Simulation summary

[r2SCAN+rVV10] fluorinated α-Al2O3(0001), with 15.3 F per nm², reaction Al* + 3 F* + CH3CN(g) → Al vacancy + AlF3(CH3CN)(g) at a top Al atom (originally bonded to 3 O and 3 F), 1.37 nm² cell (remark: not checked against measurements): overall reaction energy per atom removed = 3.36 eV
[rev-vdW-DF2//r2SCAN+rVV10] Cu(111) with one atom added on the surface, reaction Cu* + Hhfac(g) → Cu(hfac)(g) + 0.5 H2(g) at the added Cu atom (originally bonded to 3 Cu), cell area 1.37 nm² (remark: not checked against measurements): overall reaction energy per atom removed = 1.22 eV
[rev-vdW-DF2//r2SCAN+rVV10] ZrF4 (bulk) (space group C2/c), etch reaction ZrF4(s) + 3 CH3OH(g) → ZrF(OCH3)3(g) + 3 HF(g) (remark: only r2SCAN+rVV10 has a lab check's verdict): overall reaction energy per atom removed = 3.15 eV
[rev-vdW-DF2//r2SCAN+rVV10] non-crystalline HfO2 with 6.7 F atoms per square nanometre, reaction Hf* + 4 F* + 4 HBr(g) → Hf vacancy + HfBr4(g) + 4 HF(g) at a top Hf atom (originally bonded to 5 F and 1 O), cell area 1.19 nm² (remark: r2SCAN+rVV10 missed its lab check on which materials etch; one patch of a glass that a learned potential made; the surface is metastable, as it has a lower form): overall reaction energy per atom removed = 4.28 eV